Calculated properties

Calculations on a neutral Te atom on Si's site in clean Si(001)-(2×1) (surface supercell of 2.36 nm²) with rev-vdW-DF2//r²SCAN+rVV10 (remark: r2SCAN+rVV10 missed its lab check; a structure isn't fully relaxed; includes a rearrangement of the surface; its electronic state is in doubt; may include the trapping of the dopant's carrier) yield a segregation energy from the ninth to the fourth atomic layer (under a dimer row), negative if favourable of -1.23 eV.